TiSiO4 (R3m); r2SCAN (remark: doubtful); electron effective mass: 3.49 electron masses
SiMoN2F4 (Amm2), on the lattice of GeMoN2F4; AM05 (remark: doubtful); electron effective mass: 2.70 electron masses
ordered W<sub>0.5</sub>Mo<sub>0.5</sub>O<sub>3</sub> (Cmm2, No. 35); revTPSS (remark: doubtful); electron effective mass: 0.41 electron masses
ScPb<sub>2</sub>NbO<sub>6</sub> (Amm2, No. 38); r2SCAN (remark: doubtful); electron effective mass: 1.04 electron masses
BaSrHfSnO<sub>6</sub> (P4<sub>2</sub>/mmc, No. 131), -3% biaxial strain in the (001) plane; PBEsol; electron effective mass: 0.37 electron masses
AlB<sub>3</sub>N<sub>4</sub> (Pm, No. 6), +1% uniaxial strain along [100]; GLLB-SC; electron effective mass: 0.77 electron masses
TeMoO<sub>6</sub> (P4/mbm, No. 127), at 15 GPa; r2SCAN (remark: doubtful); electron effective mass: 0.19 electron masses
HfSnS<sub>3</sub>Se (P3m1, No. 156), +1.2% uniaxial strain along [1-100]; r2SCAN+rVV10 (remark: doubtful); electron effective mass: 0.46 electron masses
PbSrTiSnO<sub>6</sub> (P4/mmm, No. 123), on the lattice of PbSrZrSnO6; vdW-DF-C09; electron effective mass: 0.28 electron masses
Cs<sub>6</sub>OBr<sub>4</sub> (R-3c, No. 167), -0.75% biaxial strain in the (10-10) plane; PBEsol; electron effective mass: 0.36 electron masses
ordered ScAl<sub>0.5</sub>Ga<sub>0.5</sub>O<sub>3</sub> (Cm, No. 8); PBEsol; electron effective mass: 0.53 electron masses
B<sub>6</sub>N<sub>5</sub>Sb (R32, No. 155); rev-vdW-DF2; electron effective mass: 0.75 electron masses
RbAlO<sub>2</sub> (Fd-3m, No. 227), on the lattice of KAlO2; PBEsol; electron effective mass: 0.38 electron masses
alpha-AlF<sub>3</sub>, on the lattice of GaF3; rSCAN; electron effective mass: 0.54 electron masses
cubic Bi<sub>2</sub>Sn<sub>2</sub>O<sub>7</sub>; LDA; electron effective mass: 0.38 electron masses
ordered RbCl<sub>0.6</sub>Br<sub>0.4</sub> (Immm, No. 71); PBEsol; electron effective mass: 0.40 electron masses
BaPbZr2O6 (Pmm2), -1.6% uniaxial strain along [001]; PBE; electron effective mass: 0.70 electron masses
ordered Ba<sub>0.8</sub>Ca<sub>0.2</sub>O (I4/mmm, No. 139), +0.8% biaxial strain in the (100) plane; PBE; electron effective mass: 0.52 electron masses
ordered Li<sub>3</sub>OCl<sub>0.5</sub>Br<sub>0.5</sub> (P4/mmm, No. 123), -1% biaxial strain in the (001) plane; r2SCAN; electron effective mass: 0.44 electron masses
GaPO<sub>4</sub> (I-4, No. 82), +3.6% uniaxial strain along [110], other dimensions held; LDA; electron effective mass: 1.31 electron masses
TiSnS4 (I-4); LDA; electron effective mass: 0.60 electron masses
Zr<sub>3</sub>Si<sub>3</sub>N<sub>8</sub> (R-3m, No. 166); PBEsol; electron effective mass: 0.50 electron masses
rutile HfO<sub>2</sub> (P4<sub>2</sub>/mnm, No. 136); PBE; electron effective mass: 0.75 electron masses
Cd6S3Se2Te (Cm), +1% uniaxial strain along [100]; LDA (remark: doubtful: the gap is so narrow that the bands may be inverted); electron effective mass: 0.06 electron masses